CsK2Te2 [P21/m] / r²SCAN+rVV10 / Fermi-level DOS projected onto Te 5s orbitals (per eV per Te atom) 0.009 / Fermi-level DOS projected onto Te 5p orbitals (per eV per Te atom) 0.11
Ir2RhY4 [R-3m, no. 166] / r2SCAN / Fermi-level DOS projected onto Y 4d orbitals (per eV per Y atom) 0.45 / Fermi-level DOS projected onto Rh 4d orbitals (per eV per Rh atom) 0.12 / Fermi-level DOS projected onto Ir 5d orbitals (per eV per Ir atom) 0.13